First-principles data

HgPd$_2$Te$_3$ (P$\bar{3}$m1)
functional: r2SCAN meta-GGA
net magnetic moment: 0.0 μB per atom

FrCuNpTe3 (Cmmm)
functional: r²SCAN+rVV10
bulk modulus: 26 GPa